Computed values

Task: estimate the r²SCAN result for WInO₄ (space group P3̄m1) ((101̄0) plane strained biaxially by -2%).
Answer: mean electron mass 2.01 m_e

Q: What does PBEsol+DMFT give for MnPt₃Ni₁₂ (space group P4/mmm)?
A: The largest lasting moment of a d shell in the paramagnet is 3.580 μB and the largest instantaneous moment of a d shell is 3.731 μB.

Q: What does AM05 give for Ti2NbTe4 (space group C2/m) (+2.25% biaxial strain in the (001) plane)?
A: The theoretical band gap is 0.00 eV.

Q: What does MS2 give for In4NAs3 (space group Pmm2) (+1.5% biaxial strain in the (001) plane)?
A: The density of states within about 0.2 eV of the Fermi level is 0.033 states/eV per atom.